Computed values

Compound  Space group  Case  Functional  Remark  Result
SrLa3Au4  P4/mmm  neutral Sr-on-La antisite (site 2 of 3), 32-atom cell, from the pure elements  DFT-r2SCAN  -  energy of formation 0.05 eV
Ca2YAu2AgIn3  Amm2  (010) facet, 20.3 Å thick layer  DFT (LDA)  doubtful: it includes the strain energy of another functional's geometry  E_surf 1.10 J m-2
NbNiAs  -  (100)-oriented slab, around 9 Å in thickness  HISS+SOC  -  WF 5.15 eV
U2Pt2In  P4/mbm  (100) surface, 7.7 Å film  DFT-HSE06  not the ground state  WF 3.23 eV